First-principles data

| compound | symmetry | system | theory | remark | result |
|---|---|---|---|---|---|
| Cu2ZnSiS4 (copper zinc silicon sulfide) | Pmn2_1 | N_{S}, 2a (0, 0.68, 0.34) | r²SCAN with HSE06 band edges | further charges may be stable | zero phonon line (electron capture at charge 0) 1.97 eV; relaxation energy (electron capture at charge 0) 0.19 eV; mean phonon energy (electron capture at charge 0) 56 meV; lower bound on the Huang Rhys factor (electron capture at charge 0) 3.3; classical barrier to nonradiative capture (electron capture at charge 0) 4.28 eV; emission peak if radiative (electron capture at charge 0) 1.78 eV |
| As4 Be1 Ge2 Zn1 | I-4 | V_{Ge}, 2b position, fractional coordinates 0, 0, 0.5 | r²SCAN with HSE06 band edges | further charges may be stable | zero phonon line (hole capture at charge -3) 0.83 eV; relaxation energy (hole capture at charge -3) 0.09 eV; mean phonon energy (hole capture at charge -3) 24 meV; lower bound on the Huang Rhys factor (hole capture at charge -3) 3.9; classical barrier to nonradiative capture (hole capture at charge -3) 1.46 eV; emission peak if radiative (hole capture at charge -3) 0.74 eV |
| chalcopyrite silver aluminum selenide | - | V_{Se} | r²SCAN with HSE06 band edges | - | zero phonon line (hole capture at charge -1) 1.92 eV; relaxation energy (hole capture at charge -1) 0.33 eV; mean phonon energy (hole capture at charge -1) 24 meV; classical barrier to nonradiative capture (hole capture at charge -1) 1.95 eV; emission peak if radiative (hole capture at charge -1) 1.60 eV; emission width at 300 K (hole capture at charge -1) 0.32 eV |
| BaTiF6 | R-3m | F vacancy | r²SCAN with HSE06 band edges | - | zero phonon line (hole capture at charge 0) 5.61 eV; relaxation energy (hole capture at charge 0) 1.20 eV; mean phonon energy (hole capture at charge 0) 58 meV; lower bound on the Huang Rhys factor (hole capture at charge 0) 20.6; classical barrier to nonradiative capture (hole capture at charge 0) 4.07 eV; emission peak if radiative (hole capture at charge 0) 4.41 eV |
| Al2 C1 S1 | I-42d | Co_{Al} | r²SCAN with HSE06 band edges | - | zero phonon line (hole capture at charge -1) 1.75 eV; relaxation energy (hole capture at charge -1) 0.31 eV; mean phonon energy (hole capture at charge -1) 63 meV; lower bound on the Huang Rhys factor (hole capture at charge -1) 5.0; classical barrier to nonradiative capture (hole capture at charge -1) 1.66 eV; emission peak if radiative (hole capture at charge -1) 1.44 eV |
| monoclinic zirconia | - | Nb_{Zr} | r²SCAN with HSE06 band edges | - | zero phonon line (hole capture at charge 0) 3.78 eV; relaxation energy (hole capture at charge 0) 0.81 eV; mean phonon energy (hole capture at charge 0) 79 meV; lower bound on the Huang Rhys factor (hole capture at charge 0) 10.2; classical barrier to nonradiative capture (hole capture at charge 0) 2.74 eV; emission peak if radiative (hole capture at charge 0) 2.97 eV |
| Ba1 O7 Si2 Zn2 | Cmcm | Ba_{Zn} | r²SCAN with HSE06 band edges | - | zero phonon line (electron capture at charge +1) 4.57 eV; relaxation energy (electron capture at charge +1) 1.39 eV; mean phonon energy (electron capture at charge +1) 64 meV; lower bound on the Huang Rhys factor (electron capture at charge +1) 21.7; classical barrier to nonradiative capture (electron capture at charge +1) 1.81 eV; emission peak if radiative (electron capture at charge +1) 3.17 eV |
| K1 Na1 Nd1 O5 Ta1 | P4/nmm | Na_{K} | r²SCAN with HSE06 band edges | - | zero phonon line (electron capture at charge +1) 3.98 eV; relaxation energy (electron capture at charge +1) 1.75 eV; mean phonon energy (electron capture at charge +1) 48 meV; lower bound on the Huang Rhys factor (electron capture at charge +1) 36.2; classical barrier to nonradiative capture (electron capture at charge +1) 0.71 eV; emission peak if radiative (electron capture at charge +1) 2.23 eV |